Simulation summary

compound; space group; system; experimental value; theory; remark; result
NaAg3PbNiO6; P312; temperature: 300; -; Boltzmann equation in PET-MAD, on a structure that the potential relaxed and DFT didn't; -; "isotropic average of the lattice thermal conductivity κl at 300 K from MLP-based BTE calculations 4.32 W m⁻¹ K⁻¹; lattice thermal conductivity along the most conductive direction at 300 K from the Boltzmann transport equation with a machine-learned potential 5.46 W m⁻¹ K⁻¹; smallest eigenvalue of κ_lat (ML potential, phonon BTE, T = 300 K) 3.75 W m⁻¹ K⁻¹; highest-to-lowest directional ratio of lattice thermal conductivity κl at 300 K obtained by solving the BTE with a machine learning potential (MLP) 1.46; average isotopically pure lattice thermal conductivity at 300 K (BTE, machine-learning potential) 4.34 W m⁻¹ K⁻¹; mode-averaged relative phonon linewidth ⟨Γ/ω⟩ (MLFF + BTE, 300 K) 2.14 %"
yttrium tungstate (Y2W3O12); P-1; temperature: 300; -; Boltzmann equation in PET-MAD, on a structure that the potential relaxed and DFT didn't; -; "isotropic average of the lattice thermal conductivity κl at 300 K from MLP-based BTE calculations 1.44 W m⁻¹ K⁻¹; lattice thermal conductivity along the most conductive direction at 300 K from the Boltzmann transport equation with a machine-learned potential 1.57 W m⁻¹ K⁻¹; smallest eigenvalue of κ_lat (ML potential, phonon BTE, T = 300 K) 1.22 W m⁻¹ K⁻¹; highest-to-lowest directional ratio of lattice thermal conductivity κl at 300 K obtained by solving the BTE with a machine learning potential (MLP) 1.28; average isotopically pure lattice thermal conductivity at 300 K (BTE, machine-learning potential) 1.44 W m⁻¹ K⁻¹; mode-averaged relative phonon linewidth ⟨Γ/ω⟩ (MLFF + BTE, 300 K) 3.46 %"
ScAl(BO3)2; R-3; temperature: 300; -; Boltzmann equation in PET-MAD, on a structure that the potential relaxed and DFT didn't; -; "isotropic average of the lattice thermal conductivity κl at 300 K from MLP-based BTE calculations 19.43 W m⁻¹ K⁻¹; lattice thermal conductivity along the most conductive direction at 300 K from the Boltzmann transport equation with a machine-learned potential 19.72 W m⁻¹ K⁻¹; smallest eigenvalue of κ_lat (ML potential, phonon BTE, T = 300 K) 18.84 W m⁻¹ K⁻¹; highest-to-lowest directional ratio of lattice thermal conductivity κl at 300 K obtained by solving the BTE with a machine learning potential (MLP) 1.05; average isotopically pure lattice thermal conductivity at 300 K (BTE, machine-learning potential) 19.60 W m⁻¹ K⁻¹; mode-averaged relative phonon linewidth ⟨Γ/ω⟩ (MLFF + BTE, 300 K) 0.90 %"
ZnPd3O6; Cmmm; temperature: 300; -; Boltzmann equation in PET-MAD, on a structure that the potential relaxed and DFT didn't; -; "isotropic average of the lattice thermal conductivity κl at 300 K from MLP-based BTE calculations 11.73 W m⁻¹ K⁻¹; lattice thermal conductivity along the most conductive direction at 300 K from the Boltzmann transport equation with a machine-learned potential 15.72 W m⁻¹ K⁻¹; smallest eigenvalue of κ_lat (ML potential, phonon BTE, T = 300 K) 8.42 W m⁻¹ K⁻¹; highest-to-lowest directional ratio of lattice thermal conductivity κl at 300 K obtained by solving the BTE with a machine learning potential (MLP) 1.87; average isotopically pure lattice thermal conductivity at 300 K (BTE, machine-learning potential) 12.06 W m⁻¹ K⁻¹; mode-averaged relative phonon linewidth ⟨Γ/ω⟩ (MLFF + BTE, 300 K) 1.77 %"
silver aluminate (AgAlO2); R-3m; temperature: 300; -; Boltzmann equation in PET-MAD, on a structure that the potential relaxed and DFT didn't; -; "isotropic average of the lattice thermal conductivity κl at 300 K from MLP-based BTE calculations 44.91 W m⁻¹ K⁻¹; lattice thermal conductivity along the most conductive direction at 300 K from the Boltzmann transport equation with a machine-learned potential 47.65 W m⁻¹ K⁻¹; smallest eigenvalue of κ_lat (ML potential, phonon BTE, T = 300 K) 39.41 W m⁻¹ K⁻¹; highest-to-lowest directional ratio of lattice thermal conductivity κl at 300 K obtained by solving the BTE with a machine learning potential (MLP) 1.21; average isotopically pure lattice thermal conductivity at 300 K (BTE, machine-learning potential) 45.60 W m⁻¹ K⁻¹; mode-averaged relative phonon linewidth ⟨Γ/ω⟩ (MLFF + BTE, 300 K) 0.83 %"
silver aluminum selenide (AgAlSe2); P2_1/c; temperature: 300; -; Boltzmann equation in PET-MAD, on a structure that the potential relaxed and DFT didn't; -; "isotropic average of the lattice thermal conductivity κl at 300 K from MLP-based BTE calculations 0.41 W m⁻¹ K⁻¹; lattice thermal conductivity along the most conductive direction at 300 K from the Boltzmann transport equation with a machine-learned potential 0.47 W m⁻¹ K⁻¹; smallest eigenvalue of κ_lat (ML potential, phonon BTE, T = 300 K) 0.38 W m⁻¹ K⁻¹; highest-to-lowest directional ratio of lattice thermal conductivity κl at 300 K obtained by solving the BTE with a machine learning potential (MLP) 1.24; average isotopically pure lattice thermal conductivity at 300 K (BTE, machine-learning potential) 0.41 W m⁻¹ K⁻¹; mode-averaged relative phonon linewidth ⟨Γ/ω⟩ (MLFF + BTE, 300 K) 5.76 %"
CuZnAuSiTe4; I-4; temperature: 300; -; Boltzmann equation in PET-MAD, on a structure that the potential relaxed and DFT didn't; -; "isotropic average of the lattice thermal conductivity κl at 300 K from MLP-based BTE calculations 0.95 W m⁻¹ K⁻¹; lattice thermal conductivity along the most conductive direction at 300 K from the Boltzmann transport equation with a machine-learned potential 1.02 W m⁻¹ K⁻¹; smallest eigenvalue of κ_lat (ML potential, phonon BTE, T = 300 K) 0.81 W m⁻¹ K⁻¹; highest-to-lowest directional ratio of lattice thermal conductivity κl at 300 K obtained by solving the BTE with a machine learning potential (MLP) 1.27; average isotopically pure lattice thermal conductivity at 300 K (BTE, machine-learning potential) 0.96 W m⁻¹ K⁻¹; mode-averaged relative phonon linewidth ⟨Γ/ω⟩ (MLFF + BTE, 300 K) 5.06 %"
Ca2Pt3O8; R-3m; temperature: 300; -; Boltzmann equation in PET-MAD, on a structure that the potential relaxed and DFT didn't; -; "isotropic average of the lattice thermal conductivity κl at 300 K from MLP-based BTE calculations 22.64 W m⁻¹ K⁻¹; lattice thermal conductivity along the most conductive direction at 300 K from the Boltzmann transport equation with a machine-learned potential 26.85 W m⁻¹ K⁻¹; smallest eigenvalue of κ_lat (ML potential, phonon BTE, T = 300 K) 14.20 W m⁻¹ K⁻¹; highest-to-lowest directional ratio of lattice thermal conductivity κl at 300 K obtained by solving the BTE with a machine learning potential (MLP) 1.89; average isotopically pure lattice thermal conductivity at 300 K (BTE, machine-learning potential) 22.87 W m⁻¹ K⁻¹; mode-averaged relative phonon linewidth ⟨Γ/ω⟩ (MLFF + BTE, 300 K) 0.75 %"
SrCa3S4; Pm-3m; temperature: 300; -; Boltzmann equation in PET-MAD, on a structure that the potential relaxed and DFT didn't; -; "isotropic average of the lattice thermal conductivity κl at 300 K from MLP-based BTE calculations 11.15 W m⁻¹ K⁻¹; lattice thermal conductivity along the most conductive direction at 300 K from the Boltzmann transport equation with a machine-learned potential 11.15 W m⁻¹ K⁻¹; smallest eigenvalue of κ_lat (ML potential, phonon BTE, T = 300 K) 11.15 W m⁻¹ K⁻¹; highest-to-lowest directional ratio of lattice thermal conductivity κl at 300 K obtained by solving the BTE with a machine learning potential (MLP) 1.00; average isotopically pure lattice thermal conductivity at 300 K (BTE, machine-learning potential) 11.39 W m⁻¹ K⁻¹; mode-averaged relative phonon linewidth ⟨Γ/ω⟩ (MLFF + BTE, 300 K) 1.17 %"
PtIr2TeSe5; Pnma; temperature: 300; -; Boltzmann equation in PET-MAD, on a structure that the potential relaxed and DFT didn't; -; "isotropic average of the lattice thermal conductivity κl at 300 K from MLP-based BTE calculations 12.08 W m⁻¹ K⁻¹; average isotopically pure lattice thermal conductivity at 300 K (BTE, machine-learning potential) 12.43 W m⁻¹ K⁻¹; mode-averaged relative phonon linewidth ⟨Γ/ω⟩ (MLFF + BTE, 300 K) 0.36 %; fractional contribution of the wave-like channel to κph at T = 300 K from the BTE using a machine-learning potential (MLP) 1.39 %; 4ph share of the total scattering rate of heat-carrying phonons at 300 K (phonon BTE with an ML potential) 3.8 %; phonon mean free path at 50% cumulative lattice thermal conductivity at 300 K (BTE, machine-learning potential) 67.8 nm"
sodium fluoride (NaF); P6_3/mmc; temperature: 300; NaF (cubic, Fm-3m): thermal conductivity = 22 W/(m K) (single crystal, 250 K); Boltzmann equation in PET-MAD, on a structure that the potential relaxed and DFT didn't; -; "isotropic average of the lattice thermal conductivity κl at 300 K from MLP-based BTE calculations 9.16 W m⁻¹ K⁻¹; lattice thermal conductivity along the most conductive direction at 300 K from the Boltzmann transport equation with a machine-learned potential 9.44 W m⁻¹ K⁻¹; smallest eigenvalue of κ_lat (ML potential, phonon BTE, T = 300 K) 8.58 W m⁻¹ K⁻¹; highest-to-lowest directional ratio of lattice thermal conductivity κl at 300 K obtained by solving the BTE with a machine learning potential (MLP) 1.10; average isotopically pure lattice thermal conductivity at 300 K (BTE, machine-learning potential) 9.16 W m⁻¹ K⁻¹; mode-averaged relative phonon linewidth ⟨Γ/ω⟩ (MLFF + BTE, 300 K) 2.77 %"
RuZnSn; Fdd2; temperature: 300; -; Boltzmann equation in PET-MAD, on a structure that the potential relaxed and DFT didn't; without scattering by electrons; "isotropic average of the lattice thermal conductivity κl at 300 K from MLP-based BTE calculations 4.13 W m⁻¹ K⁻¹; lattice thermal conductivity along the most conductive direction at 300 K from the Boltzmann transport equation with a machine-learned potential 5.07 W m⁻¹ K⁻¹; smallest eigenvalue of κ_lat (ML potential, phonon BTE, T = 300 K) 3.37 W m⁻¹ K⁻¹; highest-to-lowest directional ratio of lattice thermal conductivity κl at 300 K obtained by solving the BTE with a machine learning potential (MLP) 1.51; average isotopically pure lattice thermal conductivity at 300 K (BTE, machine-learning potential) 4.23 W m⁻¹ K⁻¹; lattice thermal conductivity along the a axis at 300 K from the Boltzmann transport equation with a machine learning interatomic potential 3.96 W m⁻¹ K⁻¹"
NaHgCdInTe4; I-4; temperature: 300; -; Boltzmann equation in PET-MAD, on a structure that the potential relaxed and DFT didn't; -; "isotropic average of the lattice thermal conductivity κl at 300 K from MLP-based BTE calculations 0.83 W m⁻¹ K⁻¹; lattice thermal conductivity along the most conductive direction at 300 K from the Boltzmann transport equation with a machine-learned potential 0.90 W m⁻¹ K⁻¹; smallest eigenvalue of κ_lat (ML potential, phonon BTE, T = 300 K) 0.70 W m⁻¹ K⁻¹; highest-to-lowest directional ratio of lattice thermal conductivity κl at 300 K obtained by solving the BTE with a machine learning potential (MLP) 1.28; average isotopically pure lattice thermal conductivity at 300 K (BTE, machine-learning potential) 0.84 W m⁻¹ K⁻¹; mode-averaged relative phonon linewidth ⟨Γ/ω⟩ (MLFF + BTE, 300 K) 3.80 %"
magnesium selenide (MgSe); Fm-3m; temperature: 300; -; Boltzmann equation in PET-MAD, on a structure that the potential relaxed and DFT didn't; -; "isotropic average of the lattice thermal conductivity κl at 300 K from MLP-based BTE calculations 10.34 W m⁻¹ K⁻¹; lattice thermal conductivity along the most conductive direction at 300 K from the Boltzmann transport equation with a machine-learned potential 10.34 W m⁻¹ K⁻¹; smallest eigenvalue of κ_lat (ML potential, phonon BTE, T = 300 K) 10.34 W m⁻¹ K⁻¹; highest-to-lowest directional ratio of lattice thermal conductivity κl at 300 K obtained by solving the BTE with a machine learning potential (MLP) 1.00; average isotopically pure lattice thermal conductivity at 300 K (BTE, machine-learning potential) 10.64 W m⁻¹ K⁻¹; mode-averaged relative phonon linewidth ⟨Γ/ω⟩ (MLFF + BTE, 300 K) 3.30 %"
Lu5Y5Ni4Pt4Cu2Pb2Sb8; I-4; temperature: 300; -; Boltzmann equation in PET-MAD, on a structure that the potential relaxed and DFT didn't; -; "isotropic average of the lattice thermal conductivity κl at 300 K from MLP-based BTE calculations 1.77 W m⁻¹ K⁻¹; lattice thermal conductivity along the most conductive direction at 300 K from the Boltzmann transport equation with a machine-learned potential 1.88 W m⁻¹ K⁻¹; smallest eigenvalue of κ_lat (ML potential, phonon BTE, T = 300 K) 1.71 W m⁻¹ K⁻¹; highest-to-lowest directional ratio of lattice thermal conductivity κl at 300 K obtained by solving the BTE with a machine learning potential (MLP) 1.10; average isotopically pure lattice thermal conductivity at 300 K (BTE, machine-learning potential) 1.77 W m⁻¹ K⁻¹; mode-averaged relative phonon linewidth ⟨Γ/ω⟩ (MLFF + BTE, 300 K) 1.20 %"
yttrium borate (YBO3); Cmcm; temperature: 300; -; Boltzmann equation in PET-MAD, on a structure that the potential relaxed and DFT didn't; -; "isotropic average of the lattice thermal conductivity κl at 300 K from MLP-based BTE calculations 6.56 W m⁻¹ K⁻¹; lattice thermal conductivity along the most conductive direction at 300 K from the Boltzmann transport equation with a machine-learned potential 7.38 W m⁻¹ K⁻¹; smallest eigenvalue of κ_lat (ML potential, phonon BTE, T = 300 K) 5.79 W m⁻¹ K⁻¹; highest-to-lowest directional ratio of lattice thermal conductivity κl at 300 K obtained by solving the BTE with a machine learning potential (MLP) 1.27; average isotopically pure lattice thermal conductivity at 300 K (BTE, machine-learning potential) 6.58 W m⁻¹ K⁻¹; mode-averaged relative phonon linewidth ⟨Γ/ω⟩ (MLFF + BTE, 300 K) 1.70 %"
GaAl4N5; R3m; temperature: 300, grain: 20; -; Boltzmann equation in PET-MAD, on a structure that the potential relaxed and DFT didn't; -; "isotropic average of the lattice thermal conductivity κl at 300 K from MLP-based BTE calculations 136.18 W m⁻¹ K⁻¹; lattice thermal conductivity along the most conductive direction at 300 K from the Boltzmann transport equation with a machine-learned potential 169.98 W m⁻¹ K⁻¹; smallest eigenvalue of κ_lat (ML potential, phonon BTE, T = 300 K) 68.59 W m⁻¹ K⁻¹; highest-to-lowest directional ratio of lattice thermal conductivity κl at 300 K obtained by solving the BTE with a machine learning potential (MLP) 2.48; average isotopically pure lattice thermal conductivity at 300 K (BTE, machine-learning potential) 141.08 W m⁻¹ K⁻¹; mode-averaged relative phonon linewidth ⟨Γ/ω⟩ (MLFF + BTE, 300 K) 0.22 %"
CuPd4O5; P42/m; temperature: 300; -; Boltzmann equation in PET-MAD, on a structure that the potential relaxed and DFT didn't; -; "isotropic average of the lattice thermal conductivity κl at 300 K from MLP-based BTE calculations 35.39 W m⁻¹ K⁻¹; lattice thermal conductivity along the most conductive direction at 300 K from the Boltzmann transport equation with a machine-learned potential 37.44 W m⁻¹ K⁻¹; smallest eigenvalue of κ_lat (ML potential, phonon BTE, T = 300 K) 34.36 W m⁻¹ K⁻¹; highest-to-lowest directional ratio of lattice thermal conductivity κl at 300 K obtained by solving the BTE with a machine learning potential (MLP) 1.09; average isotopically pure lattice thermal conductivity at 300 K (BTE, machine-learning potential) 37.46 W m⁻¹ K⁻¹; mode-averaged relative phonon linewidth ⟨Γ/ω⟩ (MLFF + BTE, 300 K) 0.60 %"
LiTiPdIn; F-43m; temperature: 300; -; Boltzmann equation in PET-MAD, on a structure that the potential relaxed and DFT didn't; -; "isotropic average of the lattice thermal conductivity κl at 300 K from MLP-based BTE calculations 4.94 W m⁻¹ K⁻¹; lattice thermal conductivity along the most conductive direction at 300 K from the Boltzmann transport equation with a machine-learned potential 4.94 W m⁻¹ K⁻¹; smallest eigenvalue of κ_lat (ML potential, phonon BTE, T = 300 K) 4.94 W m⁻¹ K⁻¹; highest-to-lowest directional ratio of lattice thermal conductivity κl at 300 K obtained by solving the BTE with a machine learning potential (MLP) 1.00; average isotopically pure lattice thermal conductivity at 300 K (BTE, machine-learning potential) 5.03 W m⁻¹ K⁻¹; mode-averaged relative phonon linewidth ⟨Γ/ω⟩ (MLFF + BTE, 300 K) 1.32 %"
zinc-blende ZnS; -; temperature: 300; thermal conductivity = 0.27 W/(cm K) (cubic, 300 K); Boltzmann equation in PET-MAD, on a structure that the potential relaxed and DFT didn't; -; "isotropic average of the lattice thermal conductivity κl at 300 K from MLP-based BTE calculations 43.85 W m⁻¹ K⁻¹; lattice thermal conductivity along the most conductive direction at 300 K from the Boltzmann transport equation with a machine-learned potential 43.85 W m⁻¹ K⁻¹; smallest eigenvalue of κ_lat (ML potential, phonon BTE, T = 300 K) 43.85 W m⁻¹ K⁻¹; highest-to-lowest directional ratio of lattice thermal conductivity κl at 300 K obtained by solving the BTE with a machine learning potential (MLP) 1.00; average isotopically pure lattice thermal conductivity at 300 K (BTE, machine-learning potential) 50.10 W m⁻¹ K⁻¹; mode-averaged relative phonon linewidth ⟨Γ/ω⟩ (MLFF + BTE, 300 K) 1.84 %"
Sc2PdPtBiSb; I2_12_12_1; temperature: 300, grain: 50; -; Boltzmann equation in PET-MAD, on a structure that the potential relaxed and DFT didn't; -; "isotropic average of the lattice thermal conductivity κl at 300 K from MLP-based BTE calculations 8.33 W m⁻¹ K⁻¹; lattice thermal conductivity along the most conductive direction at 300 K from the Boltzmann transport equation with a machine-learned potential 8.93 W m⁻¹ K⁻¹; smallest eigenvalue of κ_lat (ML potential, phonon BTE, T = 300 K) 7.60 W m⁻¹ K⁻¹; highest-to-lowest directional ratio of lattice thermal conductivity κl at 300 K obtained by solving the BTE with a machine learning potential (MLP) 1.18; average isotopically pure lattice thermal conductivity at 300 K (BTE, machine-learning potential) 8.38 W m⁻¹ K⁻¹; mode-averaged relative phonon linewidth ⟨Γ/ω⟩ (MLFF + BTE, 300 K) 0.60 %"
YScTe2Se2; P21/c; temperature: 300; -; Boltzmann equation in PET-MAD, on a structure that the potential relaxed and DFT didn't; -; "isotropic average of the lattice thermal conductivity κl at 300 K from MLP-based BTE calculations 0.63 W m⁻¹ K⁻¹; lattice thermal conductivity along the most conductive direction at 300 K from the Boltzmann transport equation with a machine-learned potential 0.77 W m⁻¹ K⁻¹; smallest eigenvalue of κ_lat (ML potential, phonon BTE, T = 300 K) 0.42 W m⁻¹ K⁻¹; highest-to-lowest directional ratio of lattice thermal conductivity κl at 300 K obtained by solving the BTE with a machine learning potential (MLP) 1.85; average isotopically pure lattice thermal conductivity at 300 K (BTE, machine-learning potential) 0.63 W m⁻¹ K⁻¹; mode-averaged relative phonon linewidth ⟨Γ/ω⟩ (MLFF + BTE, 300 K) 7.12 %"
In6WO12; R-3; temperature: 300; -; Boltzmann equation in PET-MAD, on a structure that the potential relaxed and DFT didn't; -; "isotropic average of the lattice thermal conductivity κl at 300 K from MLP-based BTE calculations 3.00 W m⁻¹ K⁻¹; lattice thermal conductivity along the most conductive direction at 300 K from the Boltzmann transport equation with a machine-learned potential 3.90 W m⁻¹ K⁻¹; smallest eigenvalue of κ_lat (ML potential, phonon BTE, T = 300 K) 2.56 W m⁻¹ K⁻¹; highest-to-lowest directional ratio of lattice thermal conductivity κl at 300 K obtained by solving the BTE with a machine learning potential (MLP) 1.52; average isotopically pure lattice thermal conductivity at 300 K (BTE, machine-learning potential) 3.01 W m⁻¹ K⁻¹; mode-averaged relative phonon linewidth ⟨Γ/ω⟩ (MLFF + BTE, 300 K) 3.93 %"
Y2Hf3N6; C2/m; temperature: 300; -; Boltzmann equation in PET-OMAD, on a structure that the potential relaxed and DFT didn't; -; "isotropic average of the lattice thermal conductivity κl at 300 K from MLP-based BTE calculations 2.49 W m⁻¹ K⁻¹; lattice thermal conductivity along the most conductive direction at 300 K from the Boltzmann transport equation with a machine-learned potential 2.85 W m⁻¹ K⁻¹; smallest eigenvalue of κ_lat (ML potential, phonon BTE, T = 300 K) 2.25 W m⁻¹ K⁻¹; highest-to-lowest directional ratio of lattice thermal conductivity κl at 300 K obtained by solving the BTE with a machine learning potential (MLP) 1.27; average isotopically pure lattice thermal conductivity at 300 K (BTE, machine-learning potential) 2.49 W m⁻¹ K⁻¹; mode-averaged relative phonon linewidth ⟨Γ/ω⟩ (MLFF + BTE, 300 K) 4.41 %"